First-principles data

compound; symmetry; theory; result
Li11Sr2N5; Cmmm; DFT-r2SCAN; "crystallographic density D_x 2.25 g/cm3; decomposition energy ΔE_d (compound minus competing phases) 3 meV per atom; E_coh per atom 3.00 eV per atom"
Ba2Cu3O5; P-62m; DFT-r2SCAN; "highest magnetic moment on any atom 0.57 μ_B; μ_0M 0.00 T; lowest energy among non-FM spin configurations, referenced to FM -5 meV per magnetic atom"